Computed values

With rev-vdW-DF2 on r2SCAN+rVV10 geometries, we obtain for one HF molecule on free-standing graphene with a four-atom hole (one C and its three neighbours) (remark: r2SCAN+rVV10 missed its lab check on the few such cases measured; partly strain, at r2SCAN+rVV10's lattice constant) an energy relative to the free gas (at the transition state for passing through) of 2.15 eV.